Simulation summary

We ran transition-state theory on optB88-vdW//r²SCAN+rVV10 (no better than guessing on published processes) on the initial uptake of (2,4-dimethylpentadienyl)(ethylcyclopentadienyl)ruthenium after the inhibitor butanal (100 Pa; a full layer wherever it stays) on clean TiN(100) slab versus an a-Si<sub>3</sub>N<sub>4</sub> slab with mixed termination (4.3 NH<sub>2</sub> + 4.3 NH per nm²) (at 10 Pa precursor) (remark: r2SCAN+rVV10 missed its lab check on sticking probabilities; first steps on ideal surfaces, not a film's selectivity; one patch of a glass that a learned potential made; the slab has a lower form; this approach missed its lab check on selectivity; uptake on Si3N4 may be too low; uptake on TiN(100) may be too low) and found that its lg of the uptake rate on TiN(100) relative to that on Si<sub>3</sub>N<sub>4</sub>, at 250 °C is -45.7 and its lg of the uptake rate on TiN(100) relative to that on Si<sub>3</sub>N<sub>4</sub>, at 350 °C is -39.4.